Calculated properties

Ga3Se2S (P3m1) (at 4 GPa) was studied in HSE06+D3, where its calculated smallest direct gap equals 1.987 eV.
Within r2SCANh, cadmium monosulfide (R3m, No. 160) (at 1.5 GPa) is found to have a calculated smallest direct gap of 2.239 eV. Measurements on CdS (P63mc) at ambient pressure find a band gap of 2.4 eV (bulk).
HfSn2SSe5 (P3m1) (-0.75% uniaxial strain along [1-100]) was studied in HSE06+D3, where its calculated smallest direct gap equals 1.724 eV, its hole mass (harmonic mean over directions) equals 0.479 m_e, its energy relative to the unstrained cell equals 0.060 meV/atom and its uniaxial stress, positive in tension equals -0.855 GPa.
Sr3Bi2O8 (R-3m, No. 166) was studied in GW (G₀W₀@PBE), where its calculated smallest direct gap equals 3.066 eV.
Within TASK, Sn2TeS6 (P-31m, No. 162) is found to have a calculated smallest direct gap of 2.083 eV.
Within HSE06+D3(BJ), C2I4O2Pt2 (C2/c, No. 15) (+1.6% biaxial strain in the (010) plane) is found to have a calculated smallest direct gap of 2.624 eV.
Within HSE06+D3, C2H5NO2 (P1, No. 1) (at 4 GPa) is found to have a calculated smallest direct gap of 6.917 eV and an enthalpy relative to the P31 structure of -1.83 meV/atom.
Within r2SCAN+rVV10, Pb4GeTe5 (R-3m) is found to have a calculated smallest direct gap of 0.866 eV.
CaMgTi2O6 (Pmn2_1, No. 31) was studied in HSE, where its calculated smallest direct gap equals 4.084 eV.
Sc2O2Se (P-3m1, No. 164) (on the lattice of Tm2O2Se) was studied in HSEsol, where its calculated smallest direct gap equals 2.449 eV.
Within GW (G₀W₀@HSE06), Ag2BaNb2O7 (I4/mmm, No. 139) is found to have a calculated smallest direct gap of 2.996 eV.
ZnInAlSeTe3 (P1, No. 1) was studied in r2SCANh, where its calculated smallest direct gap equals 2.114 eV.